Calculated properties

Compound & System & Functional & Remark & Result \\
\hline
(010)-oriented 180° domain boundary in polar orthorhombic HfO$_{2}$, space group Pca2_1 & tetragonal distortion pattern preserved, polar layers aligned, strain perpendicular to the polar axis of +3% along a and 0% along b & r2SCAN+rVV10 & not checked against measurements; the functionals may have ended in unlike forms of the wall & γ$_{DW}$ 343 mJ/m² \\
H interstitial in amorphous In-Ga-Zn-O (In:Ga:Zn = 5:1:3) & sample-averaged & HSE06 (relaxed in HSE06) + transition-state theory with r2SCAN prefactors & a learned potential made the glass; the activation energy is too high, to judge by measurements & base-10 logarithm of the defect diffusivity in cm²/s at 100 °C in the +1 charge state -19.0; base-10 logarithm of the defect diffusivity in cm²/s at 200 °C in the +1 charge state -15.2; base-10 logarithm of the defect diffusivity in cm²/s at 300 °C in the +1 charge state -12.8 \\
the gas-phase addition WO2Cl2 + HCOOH → WO(HCOO)(OH)Cl2 & - & ωB97X-D3(BJ) & - & TS entropy at 298 K and 1 bar relative to separated reactants (singlet pathway, step 1 of 2) -182.5 J/(mol K); zero-point part of the activation enthalpy with respect to the separated reactants in step 1 of the 2-step singlet mechanism 2.0 kJ mol⁻¹ \\
Fe at the Cu(111)/TaN(0001) coincidence interface with Ta-terminated WC-type TaN & solute occupying the most open Cu site, one per 0.66 nm², surface cells matched 4:3, rotated by 30°, TaN strained -0.6% and -0.6% & r2SCAN & not checked against measurements; an idealized interface, with no sites tried inside the TaN & energy of the segregated solute minus that of the solute on a substitutional site in bulk Cu -0.44 eV \\